First-principles data

formula & space group & case & method & remark & formation energy from the elements [eV per atom] \\
\hline
Mn₆CoNi & P6̄m2, no. 187 & 1/1 superlattice & RPA@r2SCAN & doubtful: it includes the strain energy of another functional's geometry & 0.06 \\
Ru₂BiSb & P2₁/c, no. 14 & 2/2 superlattice & SevenNet-0 (machine-learned potential) & - & 0.02 \\